Calculated properties

Calculations on a Si vacancy defect near the (001) Si/Si2N2O interface (5.0 Å into the Si from interface 2, at a site bonded to 4 Si) with HSE06 (remark: one site in one model; a nearby site is lower; a lower state of another sort isn't counted; this method missed its lab check; includes rebonding) yield an ε_vert(0→-1) − EV(Si) of 1.21 eV, an E(q = -1, geometry of q = 0) − E(q = -1, relaxed geometry) of 0.29 eV, an ε_vert(-1→0) − EV(Si) of 0.61 eV, an E(q = 0, geometry of q = -1) − E(q = 0, relaxed geometry) of 0.32 eV and a mass-weighted atomic displacement on charge capture or emission, ΔQ (0/-1) of 3.7 amu^½ Å.
With G0W0@ωB97X-D3(BJ)//ωB97X-D3(BJ), we obtain for gaseous MoCp2(NH2) (name: amidobis(cyclopentadienyl)molybdenum) (remark: not checked against measurements) a binding energy of occupied level 7, counted from the highest, with levels of like energy grouped of 9.1 eV, a binding energy of occupied level 8, counted from the highest, with levels of like energy grouped of 9.3 eV, a binding energy of occupied level 9, counted from the highest, with levels of like energy grouped of 9.7 eV, a binding energy of occupied level 10, counted from the highest, with levels of like energy grouped of 11.5 eV, a binding energy of occupied level 11, counted from the highest, with levels of like energy grouped of 12.3 eV and a binding energy of occupied level 12, counted from the highest, with levels of like energy grouped of 13.1 eV.
Calculations on the gas-phase dissociation Co(CO)2(NO)(py)⁻ (in loosely held pieces) → Co(CO)(NO)(py)⁻ + CO (py: pyridine) with ωB97M-V//ωB97X-D3(BJ) (remark: not checked against measurements; the double hybrid and the other functionals disagree; spin-contaminated) yield a dissociation energy at 0 K of 0.96 eV.
With r²SCAN, we obtain for an O vacancy near the interface of amorphous ZrO2 on amorphous SiO2 (4.1 Å into the amorphous SiO2 from interface 2, at a site bonded to 2 Si, Fermi level at the VBM of amorphous ZrO2, against O2 molecules) (remark: one site in one model; not checked against measurements) an E_f (q = +1) of 5.10 eV and an E_f (q = 0) of 5.73 eV.